{"compound": "Lu₃In₃Se₂S₄", "space_group": "P1", "method": "SOGGA", "E_form [eV/atom]": -1.27}
{"compound": "Nb2MoN3", "space_group": "I4/mmm", "method": "BLYP", "remark": "doubtful: it includes the strain energy of another functional's geometry", "E_form [eV/atom]": -0.55}
{"compound": "Y₂Fe₂O₅", "space_group": "P4₂/m", "method": "PBEsol", "E_form [eV/atom]": -2.46}
{"compound": "Bi₂Si₂O₇", "space_group": "C2/m", "method": "PBEsol", "E_form [eV/atom]": -2.18}
{"compound": "wurtz-kesterite Ag₂ZnSiS₄", "method": "N12", "remark": "doubtful: it includes the strain energy of another functional's geometry", "E_form [eV/atom]": -0.46}
{"compound": "Fe₅Pt₄Co", "space_group": "P4/mmm", "method": "OFR2", "remark": "doubtful: it includes the strain energy of another functional's geometry", "E_form [eV/atom]": -0.17}
{"compound": "LaTi₂B₂", "space_group": "I4/mmm", "method": "RPA@r2SCAN", "E_form [eV/atom]": -0.14}
{"compound": "C₂H₉N₅S₇", "space_group": "P-1", "method": "r2SCAN+D3(BJ)", "E_form [eV/atom]": 0.08}